DFT results

- clean (100) facet of Cu, reaction [C4H9S]* + Hf(NMe2)4 → NMe2* + [C4H9S]Hf(NMe2)3 (Hf(NMe2)4 = tetrakis(dimethylamido)hafnium) at a full inhibitor layer of butanethiol (bound by BuSH → C4H9S* + ½ H2; 5.9 per nm²), less one molecule per cell,, surface cell area 1.01 nm², p = 10 Pa: transition-state theory on r²SCAN+rVV10 (remark: not checked against measurements; a surface atom is drawn up, over an unknown barrier; an inhibitor lifts off the surface, over an unknown barrier; from a constrained structure, not a true saddle; the final products' energy is unknown; the reference layer relaxed to a lower form; with estimated vibrations) log10(net TOF / s⁻¹) at 150 °C, without competing reactions -36.8, log10(net TOF / s⁻¹) at 250 °C, without competing reactions -30.8, log10(net TOF / s⁻¹) at 350 °C, without competing reactions -26.7